Computed values

With r²SCAN ΔSCF on r²SCAN+rVV10 geometries, we obtain for a surface Zn atom (bonded to 2 F and O, and to Cl of the adsorbate; 0.1 Å below the adsorbate-free surface's top heavy atom; one of 2 alike) beside reacted SiHCl3 (split into Cl2HSi (on O) and Cl (on Zn)) on fluorinated wurtzite ZnO(10-10) with 11.9 F per nm² (surface coverage 0.75 nm⁻²) (remark: its lab check passed, but had no case like this; the surface is metastable, as it has a lower form; other products may be lower) a XPS chemical shift of Zn 2p3/2 from the substrate component of 0.84 eV, an initial-state contribution to the substrate-referenced zinc 2p3/2 binding-energy shift of 0.09 eV and a Zn 2p3/2 core-level shift from the substrate line (final-state part only) of 0.75 eV.